DFT results

Crystal & Case & Theory & Remark & log10 of the net rate per site in s⁻¹ at 250 °C, for this reaction in the absence of competing ones & log10 of the net rate per site in s⁻¹ at 400 °C, for this reaction in the absence of competing ones & log10 of the net rate per site in s⁻¹ at 550 °C, for this reaction in the absence of competing ones \\
\hline
amorphous SiO2 with 4.1 OH per nm² & reaction O-[C4H12NSi]* + WCl5 → O-WCl4* + [C4H12NSi]Cl at a full inhibitor layer of bis(dimethylamino)dimethylsilane (bound by SiMe2(NMe2)2 + H* → SiC4H12N* + C2H7N; 2.1 per nm²), 1.45 nm² cell, gas at 10 Pa & transition-state theory on rev-vdW-DF2//r2SCAN+rVV10 & not checked against measurements; one patch of a glass that a learned potential made; the slab has a lower form; with estimated vibrations & -20.1 & -15.6 & -12.8 \\